First-principles data

[DFT-r2SCAN] AgAlSnTe3S (P1) (remark: doubtful): electron effective mass = 0.49 electron masses
[DFT-PBEsol] K3Ag3BiP (R3m): volume = 28.4 Å³ per atom